First-principles data

Crystal; Symmetry; Functional; Result
Ni2ScGe2; P4/nmm; r²SCAN; "colour CIELAB (L*) 74; colour CIELAB (a*) 3; colour CIELAB (b*) -1; colour CIELAB (C*) 3"
CuPtPd14; Amm2; r²SCAN; volume 15 Å³ per atom
KNiRhBr6; P312; r2SCAN+U+rVV10; "field gradient Vzz (K) -1.48 ×10²¹ V/m²; field gradient's asymmetry (K) 0.00; quadrupole coupling size (K) 2.16 MHz; highest NQR line (K) 1.08 MHz; field gradient Vzz (Ni) 0.49 ×10²¹ V/m²; field gradient's asymmetry (Ni) 0.00"
Pd3ZrHf2; P4/mmm; r²SCAN; "electrons per atom (filled shells, Hf 5d) 2.9; band centre from the Fermi level (filled shells, Hf 5d) -2.96 eV; electrons per atom (filled shells, Zr 4d) 2.9; band centre from the Fermi level (filled shells, Zr 4d) -1.91 eV; electrons per atom (filled shells, Pd 4d) 9.2; band centre from the Fermi level (filled shells, Pd 4d) -4.01 eV"
Sn2Au3La; Immm; r²SCAN; "states at the Fermi level per eV per atom of its element (La 5d) 0.58; states at the Fermi level per eV per atom of its element (La 4f) 0.057; states at the Fermi level per eV per atom of its element (Au 5d) 0.076; states at the Fermi level per eV per atom of its element (Sn 5s) 0.041; states at the Fermi level per eV per atom of its element (Sn 5p) 0.38"
BiO2; P42/mnm; r²SCAN; "mean Bader charge (Bi) 2.26 e; mean Bader charge (O) -1.13 e"
W3V2Ti2; R-3m; r²SCAN; "permittivity at 633 nm (ε1) 0.05; permittivity at 633 nm (ε2) 20"
LiN2HO6; C2/c; r2SCAN+SOC; r2SCAN gap with the coupling 3.67 eV
Rb2TlInSe4; I-4; r2SCAN+rVV10; mean electron mass 0.35 electron masses
ScZrRuPd; F-43m; r²SCAN; "reflectance (450 nm) 42 %; reflectance (550 nm) 46 %; reflectance (633 nm) 48 %; reflectance (650 nm) 51 %"
Ca4RhPd; C2/c; r²SCAN; bulk modulus 36 GPa
GaIn5Mg6; C2/m; r²SCAN; "reflectance (450 nm) 83 %; reflectance (550 nm) 75 %; reflectance (633 nm) 70 %; reflectance (650 nm) 76 %"
Nb2La5O12; C2/m; r²SCAN; "electron density of states mass 12 m_e; effective density of conduction states at 300 K 1.1e+21 per cm³; distance to the next conduction band of its spin 0.24 eV; hole mass 27 m_e; hole density of states mass 14 m_e; effective density of valence states at 300 K 1.4e+21 per cm³"
MnCu2Na2Te4; C2/m; r²SCAN; states at the Fermi level 0.44 per eV per atom
AlMnFe2; Immm; r²SCAN; "mean Bader charge (Fe) -0.46 e; mean Bader charge (Mn) -0.20 e; mean Bader charge (Al) 1.11 e"
chromium tritelluride; P-1; r2SCAN+rVV10; energy of formation -0.2 eV per atom